First-principles data

r²SCAN+rVV10 gives MoWSeS₃ [P3m1, trigonal] (at 600 kelvin) a lattice thermal conductivity of 36 W m-1 K-1, a phonon thermal conductivity of the isotopically pure crystal of 39 W m-1 K-1, a κ_L at 100 nm grain size of 18 W m-1 K-1, a lattice thermal diffusivity (D_lat) of 17 mm²/s, a heat capacity at constant volume (C_v) of 2.13 MJ/(m³ K) and a mode-heat-capacity-weighted average anharmonic linewidth as a percentage of frequency of 0.44.

DFT-r2SCAN gives calcite-type GaBO3 [R-3c] a hole Fröhlich polaron binding energy of 306 meV and a Fröhlich binding energy for electrons of 160 meV.

r²SCAN+U gives Mn₄Be₃Si₃O₁₂S [P-43n, cubic] (at 600 kelvin) a phonon frequency below which 50% of the heat is carried for a grain size of 100 nm of 69 cm⁻¹ and a phonon frequency below which 90% of the heat is carried for a grain size of 100 nm of 188 cm⁻¹.

HSE06 with spin–orbit coupling gives holes in LiBaB3S6 [Cc] a maximum power factor divided by relaxation time at 300 K of 8.6 ×10¹⁰ W/(m K² s), a maximum power factor divided by relaxation time at 600 K of 11 ×10¹⁰ W/(m K² s) and a maximum power factor divided by relaxation time at 900 K of 11 ×10¹⁰ W/(m K² s).

DFT-r2SCAN gives the 3d core orbital of indium in BiIn [P4/nmm, tetragonal] (reference: indium, in space group 139) a core-electron binding energy (CEBE) measured from the Fermi level of 443.84 eV, a core-level shift of -0.06 eV, an initial-state contribution to the core-level shift of -0.15 eV and a final-state contribution to the core-level shift of 0.09 eV.

r²SCAN+rVV10 and HSE06 gives CuSb₆O₁₆S₂ [P-1, triclinic] a vibrational frequency with the highest IR intensity of 1100 cm⁻¹, an infrared intensity I_IR of the strongest IR-active phonon of 2420 km/mol, an IR intensity summed over all modes of 21196 km/mol and a largest ω_LO among the polar modes of 1209 cm⁻¹.

r²SCAN with spin–orbit coupling gives electron carriers in SnHgCu₂Se₂S₂ [C2, monoclinic] (remark: The undoped crystal's own electrons and holes change the coefficient by 10 μV/K or more up to 10¹⁸ per cm³ at 300 K, up to 10¹⁹ at 600 K and up to 10¹⁹ at 900 K, and the second set's often at heavier doping and lower temperature too. Those values hang on the gap, and on giving electrons and holes the same relaxation time. r2SCAN can close a real gap. HSE06 gives these bands a gap of 0.49 eV) a maximum power factor divided by relaxation time at 300 K of 3.0 ×10¹⁰ W/(m K² s), a maximum power factor divided by relaxation time at 600 K of 10 ×10¹⁰ W/(m K² s) and a maximum power factor divided by relaxation time at 900 K of 19 ×10¹⁰ W/(m K² s).

r²SCAN+rVV10 predicts that Cu₂Ba₂Te₂S [C2/m, monoclinic] has a per-axis rms displacement of Ba atoms from equilibrium at 298 K of 0.112 Å, a per-axis rms displacement of Cu atoms from equilibrium at 298 K of 0.160 Å, a per-axis rms displacement of Te atoms from equilibrium at 298 K of 0.111 Å and a per-axis rms displacement of S atoms from equilibrium at 298 K of 0.109 Å.

DFT-r2SCAN predicts that Ni₄Sc₃Si₄ [Immm, orthorhombic] has a TCR at 300 K of 0.40 % per K, a resistivity ρ at T = 77 K of 3.6 μΩ cm, a 300 K resistivity of a 8 nm line along the most conductive of the three axes of 41 μΩ cm, a 300 K current-weighted mean free path of conduction electrons of 7.1 nm, a Drude momentum relaxation time at 300 K of 18 fs and a Wiedemann–Franz estimate of κ_e at T = 300 K of 21 W m-1 K-1.

r²SCAN with spin–orbit coupling gives Sr6Si2NF [Fm-3m] (remark: The undoped crystal's own electrons and holes change the coefficient by 10 μV/K or more up to 10¹⁹ per cm³ at 600 K and up to 10¹⁹ at 900 K, and the second set's often at heavier doping and lower temperature too. Those values hang on the gap, and on giving electrons and holes the same relaxation time. r2SCAN usually makes a gap too narrow. HSE06 gives these bands a gap of 0.38 eV) a 300 K conductivity-to-relaxation-time ratio (undoped) of 0.042 ×10¹⁸ per Ω m s, a 600 K conductivity-to-relaxation-time ratio (undoped) of 0.74 ×10¹⁸ per Ω m s and a 900 K conductivity-to-relaxation-time ratio (undoped) of 2.4 ×10¹⁸ per Ω m s.

r²SCAN with spin–orbit coupling predicts that holes in KB₂₁H₁₈ [C2, monoclinic] (remark: The holes are so heavy that they may hop rather than move in bands, which the calculation assumes) has a Seebeck coefficient S at T = 300 K and doping concentration 1e+18 cm⁻³ of 744 μV K⁻¹, a Seebeck coefficient S at T = 300 K and doping concentration 1e+19 cm⁻³ of 545 μV K⁻¹, a Seebeck coefficient S at T = 300 K and doping concentration 1e+20 cm⁻³ of 346 μV K⁻¹ and a Seebeck coefficient S at T = 300 K and doping concentration 1e+21 cm⁻³ of 146 μV K⁻¹.

DFT-r2SCAN predicts that WCaO₄ [P2/c, monoclinic] has a binding energy per atom relative to free atoms (SOC included) of 6.34 eV atom⁻¹.